Computed values

Formula  System  Functional  Remark  Quadrupole coupling C_Q of ¹¹⁵In [MHz]
a-InGaZnO$_4$ model prepared by cooling at 3 K/ps  In atom (bonded to 6 O at 2.05 to 2.56 Å), defect-free, melt-quenched sample 2  HSE06 on r2SCAN geometries  such values missed their lab check, which had only other elements; a learned potential made the glass  330